Simulation summary

| crystal | space group | system | method | remark | result |
|---|---|---|---|---|---|
| bare W(110) surface | - | isopropoxodimethylaluminium adsorbed on a full inhibitor layer of acetylacetone (enol) (bound by Hacac → C5H7O2* + ½ H2; 2.7 per nm²), less one molecule per cell,, surface cell area 1.48 nm² | rev-vdW-DF2//r2SCAN+rVV10 | not checked against measurements | E_ads of the molecule (negative = bound) -2.12 eV |
| substrate-free cubic CeO2 film (Fm-3m fluorite phase, (111) orientation, 8 cation layers) | - | nothing adsorbed on either face | r2SCAN+rVV10 | this method missed its lab check | interlayer relaxation between cation layers 1 and 2 relative to the bulk (numbered from the surface, averaged over both faces) -0.7 %; interlayer relaxation between cation layers 2 and 3 relative to the bulk (numbered from the surface, averaged over both faces) 0.1 %; interlayer relaxation between cation layers 3 and 4 relative to the bulk (numbered from the surface, averaged over both faces) 0.1 %; interlayer relaxation between cation layers 4 and 5 relative to the bulk (numbered from the surface, averaged over both faces) 0.1 % |
| a-Si3N4 surface bearing 4.3 NH2 groups and 4.3 NH groups per nm² | - | tricarbonyl(1,3-cyclohexadiene)ruthenium adsorbed on a full inhibitor layer of acetylacetone (enol) (bound by Hacac + NH2* → C5H7O2* + NH3; 3.4 per nm²), less one molecule per cell,, surface cell area 1.16 nm² | rev-vdW-DF2//r2SCAN+rVV10 | not checked against measurements; one patch of a glass that a learned potential made; the slab has a lower form | E_ads of the molecule (negative = bound) -0.68 eV |
| (benzene)(1,3-cyclohexadiene)ruthenium adsorbed on hydroxylated anatase TiO2(001), with 4.7 terminal OH per nm² | - | undissociated, 0.78 molecules/nm² | rev-vdW-DF2//r2SCAN+rVV10 | not checked against measurements; the real surface's reconstruction is left out | adsorption energy E_ads (negative = exothermic) -0.72 eV |
| low-density a-InGaZnO4 (ρ = 5.53 g/cm³) | - | In atom (bonded to 6 O; 2.64 Å from the defect) at an O vacancy holding two H (charge +2; as one H on metal and a hydroxyl; the missing O was bonded to 2 In, 1 Ga and 1 Zn; nearest metals Ga at 1.7 Å, Zn at 2.0 Å, In at 2.6 Å, In at 2.9 Å and Ga at 3.1 Å) | r2SCAN meta-GGA | not checked against measurements; a learned potential made the glass; without the cell's charged background, about 0.2 eV higher per unit of positive charge; with the core hole its sign may differ | initial-state contribution to the In 1s binding energy shift from the average over In atoms in the defect-free film 0.26 eV; defect-induced initial-state shift in the In 1s binding energy of the same atom 0.12 eV |
| silicon (100) surface, 2×1 dimer reconstruction, with one hydrogen atom on each dimer atom | - | MoOF4 adsorbed, surface cell area 1.18 nm² | HSE06-D3(BJ)//r2SCAN+rVV10 | not checked against measurements; an electron probably moves on adsorption | E_ads of the molecule (negative = bound) -0.55 eV |
| In-Sb bond breaking by H3PO4(aq) in InSb modeled as an In(OH)2(H2O)-SbH2 cluster | - | 3 added explicit waters, c(etchant) = 1 mol/L, via initial addition of the new group to the metal | r2SCAN-D4/SMD//B3LYP-D4 | this method missed its lab check; the metal has fewer neighbors than in many solids, so may react far more easily than its film; the metal may hold too few waters; ωB97M-V's barriers on metals are below measured ones | Gibbs free energy barrier at 25 °C (largest rise from the reactants or any preceding minimum) 114.0 kJ/mol; common logarithm of the transition-state theory (TST) rate per bond per second in 1 molar etchant at 25 °C -7.2 |
| methylated amorphous SiO2 (a model of SiOCH), with 2.8 Si-CH3 and 1.4 OH per nm² | - | reaction AlH3(NMe3) → AlH3* + NMe3 (AlH3(NMe3) = trihydrido(trimethylamine)aluminium), 1.45 nm² cell, gas at 10 Pa | transition-state theory on ωB97M-V//r2SCAN+rVV10 | r2SCAN+rVV10 missed its lab check on sticking probabilities; one patch of a glass that a learned potential made; the saddle may be that of another motion; the slab may have a lower form; with estimated vibrations | log10 of the first-order rate constant for reaction of the adsorbed species, in s⁻¹, at 250 °C 4.0 |
| bare Ru(0001) | - | bis(cyclopentadienyl)ruthenium adsorbed on a full inhibitor layer of ethanol (bound by EtOH → C2H5O* + ½ H2; 5.7 per nm²), less one molecule per cell,, 1.57 nm² cell | rev-vdW-DF2//r2SCAN+rVV10 | not checked against measurements | E_ads of the molecule (negative = bound) -0.54 eV |
| non-crystalline In–Ga–Zn oxide with [In]:[Ga]:[Zn] = 1:3:2 | - | O atom (bonded to 2 Ga and 1 Zn; 3.54 Å from the defect) at an O vacancy holding one H (charge +1; as H on metal; the missing O was bonded to 1 In and 2 Ga; nearest metals Ga at 1.8 Å, In at 2.1 Å, Ga at 2.8 Å, Ga at 3.2 Å and Ga at 3.2 Å) | LAK on r2SCAN geometries | such values missed their lab check; a learned potential made the glass | electric quadrupole coupling constant C_Q of the O-17 nucleus 4.00 MHz |
| (0001) slab in vacuum with 6 cation layers cleaved from bulk wurtzite GaN (space group P6_3mc) | - | 2×2 cell, adsorbates: OH⁻ (positive face) and H⁺ (negative face), coverage 3 per 35 Å² on each face | one-shot HSE06 on r2SCAN+rVV10 orbitals and geometries | this method missed its lab check; sensitive to the arrangement of H; the k-mesh can miss a band edge | bulk-based ionization potential (IP) of the positive polar face 7.53 eV; ionisation potential from the bulk valence band maximum at the negatively polarised face 4.82 eV |
| NiSi | Pnma | interstitial cobalt diffusion, short axis b, intermediate axis a, long axis c | optB86b-vdW on r2SCAN geometries | not checked against measurements | migration energy in the (100) plane 2.33 eV; migration energy for three-dimensional diffusion 2.60 eV; transition-state solution energy of Co, highest saddle, vs. elemental bulk Co 2.81 eV; E_int − E_min, with E_int for the true interstitial and E_min for the lowest-energy form, on a host site 0.30 eV; Em for the direct interstitial mechanism, solute never residing on a host site 2.46 eV |